| Crystal | Method | Remark | Hopping rate per path in the second easiest direction at 25 °C [s⁻¹] | Hopping rate per path in the second easiest direction at 100 °C [s⁻¹] | Hopping rate per path in the second easiest direction at 250 °C [s⁻¹] | Hopping rate per path in the second easiest direction at 400 °C [s⁻¹] |
|---|---|---|---|---|---|---|
| individual Pt atom on the (110) surface of Rh | transition-state theory on RPBE with PBEsol's prefactor | the same calculation in r2SCAN+rVV10 missed its lab check on barriers | 4.8e-10 | 1e-05 | 0.90 | 490 |
| Ge_1 on clean GaAs(110) | transition-state theory on PBEsol with r2SCAN+rVV10's prefactor | the same calculation in r2SCAN+rVV10 missed its lab check on barriers | 0.00042 | 0.60 | 2300 | 230000 |
| a single N adatom on bare α-quartz SiO2(0001), closed by siloxane bridges | transition-state theory on PBEsol | the same calculation in r2SCAN+rVV10 missed its lab check on barriers; the adatom is metastable, as it's lower once it enters or rearranges the surface; the prefactor is assumed, and may be tenfold off; only a scale, as the barrier is under 3 kT | 5.1e+12 | 6.7e+12 | 9.8e+12 | 1.3e+13 |
| individual Au atom on the (110) surface of Cu | transition-state theory on r2SCAN+rVV10 | this method missed its lab check on barriers | 5.9e-08 | 0.00051 | 15 | 4700 |